Al3Ti (I4/mmm), free-standing 0.43 nm diameter [001] nanowire, tI8 D0₂₂ lattice, 8 atoms per period along the axis, as Al6Ti2 / r2SCAN (remark: not checked against measurements; partly reconstructed from the ideal cut; magnetic here, unlike the bulk, perhaps spuriously) / excess energy over the bulk crystal (0 K): 1.855 eV/atom / excess energy per nominal surface area (0 K): 2.05 J/m²
VSi2 (P6222), free-standing 0.61 nm diameter [0001] nanowire, 15 atoms per repeat, as V5Si10 / PBEsol on rescaled r²SCAN geometries (remark: not checked against measurements; partly reconstructed from the ideal cut) / excess energy over the bulk crystal (0 K): 1.106 eV/atom / excess energy per nominal surface area (0 K): 2.18 J/m²
Al3Ir (P63/mmc), free-standing 0.92 nm diameter [10-10] nanowire, 32 atoms per repeat, as Al24Ir8 / r2SCAN (remark: not checked against measurements; partly reconstructed from the ideal cut) / excess energy over the bulk crystal (0 K): 0.737 eV/atom / excess energy per nominal surface area (0 K): 1.77 J/m²
AuAl2 (Fm-3m), free-standing 0.5 nm thick (100) film, 3 atomic planes, top and bottom surfaces terminated by aluminum / RPBE on rescaled r²SCAN geometries (remark: not checked against measurements) / excess energy over the bulk crystal (0 K, surplus atoms referred to Al metal): 0.605 eV/atom / excess energy per nominal surface area (0 K, surplus atoms referred to Al metal): 1.30 J/m²
Ti (P6_3/mmc), free-standing 3.94 nm thick (0001) film, number of atomic layers N = 17 / r2SCAN (remark: not checked against measurements; magnetic here, unlike the bulk, perhaps spuriously) / excess energy over the bulk crystal (0 K): 0.108 eV/atom / excess energy per nominal surface area (0 K): 1.98 J/m²
Nb (Im-3m), free-standing 2.05 nm diameter [100] nanowire, 60 atoms per repeat / r2SCAN (remark: not checked against measurements) / excess energy over the bulk crystal (0 K): 0.522 eV/atom / excess energy per nominal surface area (0 K): 2.35 J/m²
Pt2Al3 (P-3m1), free-standing 0.85 nm thick (01-12) film, number of atomic layers N = 12 / PBEsol on rescaled r²SCAN geometries (remark: not checked against measurements) / excess energy over the bulk crystal (0 K): 0.397 eV/atom / excess energy per nominal surface area (0 K): 1.69 J/m²
HfN (Fm-3m), free-standing 2.25 nm thick (100) film, number of atomic layers N = 10 / RPBE on rescaled r²SCAN geometries (remark: not checked against measurements) / excess energy over the bulk crystal (0 K): 0.082 eV/atom / excess energy per nominal surface area (0 K): 1.27 J/m²
Ru2Al3 (I4/mmm), free-standing 1.43 nm thick (001) film, 10 atomic layers, both faces Al-terminated and cut 1.26 Å above the next Ru layer / RPBE on rescaled r²SCAN geometries (remark: not checked against measurements) / excess energy over the bulk crystal (0 K): 0.143 eV/atom / excess energy per nominal surface area (0 K): 1.18 J/m²
PdSi (Pnma), free-standing 1.38 nm thick (010) film, number of atomic layers N = 8 / PBEsol on rescaled r²SCAN geometries (remark: not checked against measurements) / excess energy over the bulk crystal (0 K): 0.210 eV/atom / excess energy per nominal surface area (0 K): 1.59 J/m²
Pt2Si (I4/mmm), free-standing 0.33 nm thick (101) film, 3-atomic-layer slab, Pt-terminated on both sides, unrelaxed spacing of 0.82 Å to the subsurface Si layer / RPBE on rescaled r²SCAN geometries (remark: not checked against measurements) / excess energy over the bulk crystal (0 K): 0.728 eV/atom / excess energy per nominal surface area (0 K): 1.21 J/m²
Al3Zr (I4/mmm), free-standing 0.56 nm diameter [110] nanowire, D023 structure, 8 atoms per repeat, as Al6Zr2 / PBEsol on rescaled r²SCAN geometries (remark: not checked against measurements; partly reconstructed from the ideal cut) / excess energy over the bulk crystal (0 K): 1.422 eV/atom / excess energy per nominal surface area (0 K): 1.85 J/m²
PtAl2 (Fm-3m), free-standing 1.67 nm thick (100) film, 11 atomic planes, top and bottom surfaces terminated by aluminum / PBEsol on rescaled r²SCAN geometries (remark: not checked against measurements) / excess energy over the bulk crystal (0 K, surplus atoms referred to Al metal): 0.183 eV/atom / excess energy per nominal surface area (0 K, surplus atoms referred to Al metal): 1.43 J/m²
Re (P6_3/mmc), free-standing 0.63 nm thick (10-11) film, 6 atomic layers thick, outermost Re layer on each side 0.35 Å from the subsurface layer before relaxation / RPBE on rescaled r²SCAN geometries (remark: not checked against measurements) / excess energy over the bulk crystal (0 K): 0.938 eV/atom / excess energy per nominal surface area (0 K): 3.17 J/m²
NbAs (I4_1md), free-standing 1.81 nm thick (112) film, 16 atomic planes, top and bottom surfaces differ, upper one terminated by Nb / PBEsol on rescaled r²SCAN geometries (remark: not checked against measurements) / excess energy over the bulk crystal (0 K): 0.247 eV/atom / excess energy per nominal surface area (0 K): 2.05 J/m²
WC (P-6m2), free-standing 1.59 nm diameter [0001] nanowire, 54-atom W27C27 repeat unit / PBEsol on rescaled r²SCAN geometries (remark: not checked against measurements) / excess energy over the bulk crystal (0 K): 0.635 eV/atom / excess energy per nominal surface area (0 K): 3.91 J/m²
Al3Hf (I4/mmm), free-standing 2.88 nm thick (001) film, D0₂₂ phase, N = 13 layers, double-sided Al termination / PBEsol on rescaled r²SCAN geometries (remark: not checked against measurements) / excess energy over the bulk crystal (0 K, surplus atoms referred to Al metal): 0.101 eV/atom / excess energy per nominal surface area (0 K, surplus atoms referred to Al metal): 1.37 J/m²
Cu2Al3 (P-3m1), free-standing 1.16 nm diameter [2-1-10] nanowire, 30-atom Al18Cu12 repeat unit / r2SCAN (remark: not checked against measurements; magnetic here, unlike the bulk, perhaps spuriously) / excess energy over the bulk crystal (0 K): 0.500 eV/atom / excess energy per nominal surface area (0 K): 1.61 J/m²
Pd2Al3 (P-3m1), free-standing 0.82 nm diameter [0001] nanowire, 17-atom Al10Pd7 repeat unit / r2SCAN (remark: not checked against measurements) / excess energy over the bulk crystal (0 K, surplus atoms referred to Pd metal): 0.776 eV/atom / excess energy per nominal surface area (0 K, surplus atoms referred to Pd metal): 1.60 J/m²
RhSi (Pnma), free-standing 0.77 nm thick (010) film, number of atomic layers N = 5 / PBEsol on rescaled r²SCAN geometries (remark: not checked against measurements) / excess energy over the bulk crystal (0 K): 0.447 eV/atom / excess energy per nominal surface area (0 K): 2.04 J/m²